| crystal | symmetry | case | functional | remark | result |
|---|---|---|---|---|---|
| WRuCN | #187 | - | DFT (PBEsol) | - | density of states within about 0.2 eV of the Fermi energy 0.650 states/eV per atom |
| AlVLa2O6 | #123 | - | DFT (PBEsol) | - | density of states within about 0.2 eV of the Fermi energy 0.215 states/eV per atom; electron spin polarization in an energy window around EF 71.08 %; maximum local spin moment 1.112 μB |
| Ni3PtSi4 | #6 | under biaxial strain of -1.5% in the (001) plane, other dimensions fixed | DFT (PBE) | - | density of states within about 0.2 eV of the Fermi energy 0.265 states/eV per atom |
| SnGe | Imm2 | +2% biaxial strain in the (010) plane, other dimensions held | r2SCAN meta-GGA | doubtful | density of states within about 0.2 eV of the Fermi energy 0.090 states/eV per atom |